When diffusion of the Ni vacancy along the Σ5 (210)[001] symmetric tilt grain boundary in fluorite NiSi2 is calculated with RPBE (remark: not checked against measurements), the migration barrier (along [001]) is 1.58 eV, the migration barrier (along [1-20]) is 1.58 eV, the migration barrier in the easiest direction minus the bulk's is -0.26 eV and the migration barrier in the easiest direction minus the bulk's, plus the segregation energy is -1.20 eV.
We ran PBEsol (partly with r2SCAN force constants) + T-matrix and Boltzmann transport on the Zr vacancy in monoclinic zirconia (charge -4, no free-carrier scattering, 1e20 defects/cm³) (remark: the same calculation in r2SCAN missed its lab check on dopants that give free carriers; the defect's scattering is probably a little low; the change in the bonds probably reaches beyond the atoms calculated; the host's anharmonic force constants fit less well than usual; a lower structure may have been missed; this charge state may not be the stable one) and found that its mean phonon-defect scattering rate (1.5 THz) is 36 ns⁻¹, its mean phonon-defect scattering rate (2 THz) is 140 ns⁻¹, its mean phonon-defect scattering rate (3 THz) is 240 ns⁻¹, its mean phonon-defect scattering rate (4 THz) is 200 ns⁻¹, its mean phonon-defect scattering rate (6 THz) is 220 ns⁻¹ and its mean phonon-defect scattering rate (8 THz) is 220 ns⁻¹.
When the removal of O2CH from gaseous Mg(O2CH)2 to leave Mg(O2CH) is calculated with B2GP-PLYP-D3(BJ)//ωB97X-D3(BJ) (remark: not checked against measurements), the bond dissociation energy at 0 K is 5.75 eV.
We ran r2SCAN on a self-trapped-hole peroxide center with net charge +2 in amorphous Ga-Zn mixed oxide ([Ga]:[Zn] = 2:1) (on atoms within a few Å of an O site at the top of the valence band, originally bonded to Ga at 1.85 Å, Zn at 1.91 Å, Zn at 1.94 Å, Fermi level at the conduction band minimum, against the perfect film) (remark: a learned potential made the glass; not checked against measurements, and a related check on crystals missed; one site in one model; the holes would rather be in the valence band) and found that its formation energy (charge +2) is 4.91 eV.
When the reaction N-H* + HfCp2Me2 → N-Hf(C5H5)2Me* + CH4 (HfCp2Me2 = bis(cyclopentadienyl)dimethylhafnium) on AlN(0001) with 3/4 ML NH2 and 1/4 ML NH3 on the top-layer Al atoms (1.00 nm² cell) is calculated with r2SCAN+rVV10 (remark: not checked against measurements; the polar slab has an unscreened field), the reaction energy (from the separated reactants to the adsorbed products) is -0.34 eV, the reaction energy (from the separated reactants to the separated products) is -0.12 eV, the reaction energy (from the separated reactants to the separated products, with the surface annealed) is -0.44 eV and the desorption energy of the gaseous product is 0.22 eV.
We ran r2SCAN on the (10-11) face of SiC (silicon carbide) (space group P6_3mc) (4H polytype, 15.5 Å slab, relaxed in the 1×1 cell, cut between atomic planes 0.48 Å apart, with Si outermost on one side and C on the other, on the side cut with Si outermost, for the C atom 0.59 Å below the outermost atom) (remark: may depend on the slab's thickness) and found that its outward displacement from the bulk site is -0.07 Å, its lateral displacement from the bulk site is 0.04 Å, its Bader charge is -2.52 e, its shortest C-Si distance is 1.725 Å and its atomic magnetic moment is 0.00 μB.
When the reaction Mo(CH2CHCHCH2)3(g) + 16/3 O3(g) → Mo(s) + CH2CHCHCH2(g) + 8 CO2(g) + 6 H2(g) is calculated with rev-vdW-DF2 (remark: this method missed its lab check, putting depositions too far uphill), the electronic reaction energy is -39.09 eV, the reaction free energy with each gas at 1 bar (200 °C) is -45.43 eV, the reaction free energy with each gas at 1 bar (300 °C) is -46.58 eV and the reaction free energy with each gas at 1 bar (400 °C) is -47.73 eV.
When an In atom (bonded to 5 O; 3.70 Å from the defect) at an O vacancy (charge 0; the missing O was bonded to 2 In and 2 Zn; nearest metals Zn at 1.5 Å, Zn at 1.9 Å, In at 1.9 Å, In at 2.4 Å and Ga at 3.5 Å) in a-InGaZnO4 (cooling rate 270 K/ps) is calculated with HSE06 on r2SCAN geometries (remark: such values missed their lab check, which had only other elements; a learned potential made the glass), the quadrupole coupling C_Q of ¹¹⁵In is -270 MHz.
When the reaction Si2H6(g) → SiH3* + SiH3* (dissociative adsorption; the two halves go to the two atoms of one dimer) at whichever two nearby dimer atoms give the lowest path (bare Ge and bare Ge) on clean Ge(001)-2×1, strained by −1.5% in its plane (2.48 nm² cell) is calculated with transition-state theory on rev-vdW-DF2//r2SCAN+rVV10 (remark: r2SCAN+rVV10 missed its lab check on barriers), the log10 of the rate of crossing the barrier in s⁻¹ (from the gas at 1 Torr, per free site, 300 °C) is -3.2, the log10 of the rate of crossing the barrier in s⁻¹ (from the gas at 1 Torr, per free site, 400 °C) is -2.5, the log10 of the rate of crossing the barrier in s⁻¹ (from the gas at 1 Torr, per free site, 500 °C) is -1.8, the log10 of the rate constant of crossing the barrier in s⁻¹ (from the adsorbed state, 300 °C) is 4.5, the log10 of the rate constant of crossing the barrier in s⁻¹ (from the adsorbed state, 400 °C) is 5.7 and the log10 of the rate constant of crossing the barrier in s⁻¹ (from the adsorbed state, 500 °C) is 6.6.
When the reaction benzotriazole → C6H4N3* + H* (by N-H scission, opening one of the surface's Si-O bonds) on methylated amorphous SiO2 with 2.8 Si-CH3/nm² and 1.4 OH/nm² (model of SiOCH) (1.45 nm² cell, gas at 10 Pa) is calculated with transition-state theory on optB88-vdW//r2SCAN+rVV10 (remark: r2SCAN+rVV10 missed its lab check on sticking probabilities; one patch of a glass that a learned potential made; the slab may have a lower form; with estimated vibrations), the log10 of the rate constant of the reaction from the adsorbed state in s⁻¹ (250 °C) is -5.8.
We ran r2SCAN+rVV10 on a free-standing (100) film of 6 cation layers cut from antipolar orthorhombic (Pbca) Hf0.5Zr0.5O2 (indexed on a 10.0 × 5.2 × 5.1 Å cell, Hf and Zr in alternate planes, with 4 H2O taken up on each face per 27 Å² cell) (remark: not checked against measurements) and found that its spacing between cation layers 1 and 2 (counted from the surface, mean of both faces) is 2.307 Å, its spacing between cation layers 2 and 3 (counted from the surface, mean of both faces) is 2.697 Å and its spacing between cation layers 3 and 4 (counted from the surface, mean of both faces) is 2.314 Å.
We ran ωB97M-V//ωB97X-D3(BJ) on the O-loss channel forming Sb(OH)⁻ in DEA to gaseous SbO(OH) (remark: not checked against measurements) and found that its thermochemical threshold energy at 0 K is 3.62 eV.
We ran transition-state theory on r2SCAN+rVV10 on tetrakis(dimethylamido)hafnium adsorbed on a full inhibitor layer of butylphosphonic acid (bound by BuPO3H2 + OH* → PC4H10O3* + H2O; 5.4 per nm²), less one molecule per cell, on OH-terminated amorphous Al2O3 (7.2 OH nm⁻²) (1.11 nm² cell, gas at 10 Pa) (remark: not checked against measurements; one patch of a glass that a learned potential made; the reference layer relaxed to a lower form; the slab has a lower form; with estimated vibrations) and found that its log10 of the equilibrium fractional coverage by the intact molecule, ignoring reactions (250 °C) is -7.3.
When one impact of a neutral 42 eV Ar atom on graphite(0001) surface (incident along the normal, aimed at a point 0.1 Å from the middle of the widest gap between the top atoms, on a line that passes 1.32 Å from C at the top and 1.36 Å from C at the top, slab at 0 K, depths below the host's highest atom, negative above it) is calculated with r2SCAN molecular dynamics (remark: the total energy wasn't well conserved; one trajectory, not a mean), the gain in potential energy (at 57.5 fs) is 16.20 eV, the gain in potential energy (at 73.4 fs) is 21.25 eV, the gain in potential energy (at 88.4 fs) is 20.76 eV, the gain in potential energy (at 101.1 fs) is 25.18 eV, the gain in potential energy (at 141.9 fs) is 9.73 eV and the gain in potential energy (at 348.2 fs) is 13.32 eV.
We ran HSE06 on sodium hopping between interstitial positions in B4 zinc oxide (path: the lowest for long-range travel within one plane, charge +1) (remark: not checked against measurements) and found that its migration barrier is 0.94 eV.
We ran r2SCAN + harmonic transition-state theory on a regular Si-O bond near the interface of SiO2 on the polar faces of 4H-SiC (1.7 Å into the amorphous SiO2 from interface 1, the Si face, (0001), of 4H-SiC against SiO2, total charge 0, reaction: Si-O + H2 → Si-H + H-O) (remark: one path at one site in one model; only H's modes are counted; no tunnelling; not checked against measurements) and found that its kinetic isotope effect on the forward rate, hydrogen over deuterium (at 125 °C) is 1.5, its kinetic isotope effect on the forward rate, hydrogen over deuterium (at 400 °C) is 1.8, its kinetic isotope effect on the reverse rate, hydrogen over deuterium (at 125 °C) is 3.3 and its kinetic isotope effect on the reverse rate, hydrogen over deuterium (at 400 °C) is 2.3.
We ran LDA on anatase-type TiO2 with Ti-site co-doping by 2 Al and 1 Mo per 8 formula units (lowest arrangement found, stress-free, space group Cm) (remark: not checked against measurements) and found that its calculated band gap is 2.03 eV.
We ran r2SCAN+rVV10 on ZrO2 in the polar orthorhombic Pca2_1 structure with Y replacing 3.12% and Ga replacing 3.12% of the cations, charge-balanced by vacancies on 1.56% of the O sites (stress-free, one quasi-random Zr30YGaO63 cell) and found that its effective coordination number of O is 3.3 and its mean bond length of O is 2.138 Å.
We ran DD-RSH-CAM on Se on O's site in cubic Y2O3 (space group Ia-3) (remark: this charge state isn't settled) and found that its distance from the Se atom to its nearest neighbour, Y (charge 0) is 2.54 Å, its displacement of the Se atom from the lattice site (charge 0) is 0.52 Å, its distance from the Se atom to its nearest neighbour, Y (charge -1) is 2.56 Å, its displacement of the Se atom from the lattice site (charge -1) is 0.51 Å, its distance from the Se atom to its nearest neighbour, Y (charge -2) is 2.56 Å and its displacement of the Se atom from the lattice site (charge -2) is 0.49 Å.
When a regular O atom near the amorphous Al2O3/bixbyite In2O3(001) interface (5.2 Å into the amorphous Al2O3 from interface 1, total charge +1, reaction: among the atoms of O-H, a step that breaks Al-O, Al-O and O-H and forms In-O, Al-O, Al-O, Al-O and O-H) is calculated with HSE06 (remark: one path at one site in one model; a more direct path may be much lower; not checked against measurements), the forward barrier is 0.79 eV and the reverse barrier is 1.37 eV.
We ran harmonic transition-state theory on rev-vdW-DF2 on the reaction Ir(EtCp)(chd)* + O* → Ir(EtCp)* + cyclo[CH(O)CHCH2CH2CHCH]* on Ir(111) (chd: 1,3-cyclohexadiene) (remark: this method missed its lab check on barriers; the path may rise further; only an estimate, as no saddle converged) and found that its log10 of the forward rate constant in s⁻¹ (200 °C, per site at unit coverages) is 1.9, its log10 of the forward rate constant in s⁻¹ (300 °C, per site at unit coverages) is 4.0, its log10 of the forward rate constant in s⁻¹ (400 °C, per site at unit coverages) is 5.5 and its log10 of the backward rate constant in s⁻¹ (300 °C, per site at unit coverages) is -17.6.
We ran optB88-vdW//rev-vdW-DF2 on the reaction Rh(cod)* → Rh(cyclo[CCH2CH2CHCHCH2CH2CH])* + H* on Rh(211) (cod: 1,5-cyclooctadiene) (remark: the same calculation in rev-vdW-DF2 missed its lab check) and found that its activation barrier from the adsorbed reactant is 0.32 eV.
We ran ωB97M-V//ωB97X-D3(BJ) on the gas-phase dissociative electron attachment e⁻ + TaF3(OH) → TaF3⁻ + OH (remark: not checked against measurements) and found that its thermochemical threshold energy at 0 K is 3.96 eV.
When MgCl⁻ formation through loss of neutral OH in DEA to gaseous MgCl(OH) is calculated with CCSD(T)//ωB97X-D3(BJ) (remark: not checked against measurements), the thermochemical threshold energy at 0 K is 3.13 eV.
We ran r2SCAN+rVV10 on the reaction HF(g) → HF(surface, split or whole) on 1.3 nm⁻² HF adsorbed on β-Si3N4(0001) with 6.0 nm⁻² NH2 and 6.0 nm⁻² NH (1.50 nm² cell) (remark: not checked against measurements) and found that its mean reaction energy (from zero up to this coverage) is -1.13 eV and its mean reaction energy (from 0.7 per nm² up to this coverage) is -1.28 eV.
When the indium–silicon complex (In_{Si}–Si_{i}) in diamond cubic silicon (space group Fd-3m) (in its lowest form at each charge) is calculated with HSE06, the lowest principal value of the elastic dipole (positive if it expands the crystal) (charge 0) is 9.5 eV, the middle principal value of the elastic dipole (positive if it expands the crystal) (charge 0) is 9.7 eV and the highest principal value of the elastic dipole (positive if it expands the crystal) (charge 0) is 17.6 eV.
When the NH2O⁻-induced splitting of the Si–N bond of the water-solvated silicon nitride cluster SiF3-N(SiH3)2 (3 further explicit waters, etchant at 1 mol/L, associative path) is calculated with ωB97M-V/SMD//B3LYP-D4 (remark: this method missed its lab check), the electronic energy of the fourth transition state relative to the separated reactants (Si-O forms) is -121.1 kJ/mol, the electronic energy of the fourth intermediate relative to the separated reactants (adduct) is -151.4 kJ/mol, the electronic energy of the fifth transition state relative to the separated reactants (H transfer) is -126.3 kJ/mol, the electronic energy of the fifth intermediate relative to the separated reactants (adduct) is -149.0 kJ/mol, the electronic energy of the sixth transition state relative to the separated reactants (Si-N breaks) is -146.1 kJ/mol and the electronic energy of the product complex relative to the separated reactants is -173.9 kJ/mol.
When an O atom (neighbours Ga at 1.85 Å (which has 4 O), Ga at 1.86 Å (4 O), Ga at 1.88 Å (5 O); 2.97 Å from the defect) at an O vacancy holding one H (charge +1; as H on metal; the missing O was bonded to 3 Ga; nearest metals Ga at 1.9 Å, Ga at 2.3 Å, Ga at 2.3 Å, Zn at 2.5 Å and Ga at 3.4 Å) in amorphous In-Ga-Zn-O (In:Ga:Zn = 1:2:1) is calculated with r2SCAN (remark: not checked against measurements; a learned potential made the glass; without the cell's charged background, about 0.2 eV higher per unit of positive charge; with the core hole its sign may differ), the initial-state O 1s binding-energy shift (relative to its element's mean in the defect-free film) is 0.14 eV and the initial-state O 1s binding-energy shift (relative to the same atom without the defect) is 0.27 eV.
We ran PBEsol on HSE06 geometries on La on Hf's site in monoclinic HfO2 (space group P21/c) (charge +2, spin 3/2, about C1 symmetry, nucleus: Hf with 7 O at 2.05 to 2.18 Å, 7.05 Å from the atom with the most spin) (remark: a lower, rearranged state exists) and found that its net spin on the atom (in its Voronoi cell) is -0.014 electrons.
When AlH3(ads) on NiAl(110) with Al/Ni termination is calculated with detailed balance with unit sticking on RPBE//rev-vdW-DF2 (remark: the same calculation in rev-vdW-DF2 missed its lab check on binding energies), the log10 of the desorption rate constant in s⁻¹ (200 °C) is 0.1, the log10 of the desorption rate constant in s⁻¹ (300 °C) is 2.9 and the log10 of the desorption rate constant in s⁻¹ (400 °C) is 4.9.
We ran ωB97M-V//ωB97X-D3(BJ) on gaseous GeCl2(NEt2) (name: dichloro(diethylamido)germanium) (remark: spin-contaminated; the ion is at best metastable) and found that its change in the cation's energy on relaxing from the neutral's geometry is -0.92 eV.
We ran ωB97M-V/SMD//B3LYP-D4 on the first intermediate in the aqueous cleavage of the Si-N bond of Si(NH2)F2-N(SiH3)2 (a cluster model of silicon nitride) by water (3 further explicit waters, in pure water, associative path; at this point: adduct) and found that its Si-N Wiberg bond order (bond to the leaving group) is 0.72, its intrinsic atomic orbital charge on the central Si is 1.88 e, its intrinsic atomic orbital charge on the leaving N is -1.34 e and its Si-O Wiberg bond order (new bond) is 0.38.